Q: What does DFT (PBEsol) give for Mn2Ge (space group P63/mmc) (+4.5% shear strain between [0001] and [11-20]) (remark: doubtful: two programs disagree under PBEsol)?
A: The min. optical phonon freq. at Γ (imag. as negative) is -65.19 1/cm.

Task: estimate the DFT (r2SCAN) result for NaCN (space group Pnma) (remark: doubtful: two programs disagree under PBEsol).
Answer: min. optical phonon freq. at Γ (imag. as negative) 29.83 1/cm

Task: estimate the DFT (PBEsol) result for Ir₅Co (space group P4/mmm, no. 123).
Answer: min. optical phonon freq. at Γ (imag. as negative) 84.41 1/cm

Task: estimate the SevenNet-l3i5 (machine-learned potential) result for HfSb₂ (space group P4/nmm, no. 129).
Answer: min. optical phonon freq. at Γ (imag. as negative) 25.19 1/cm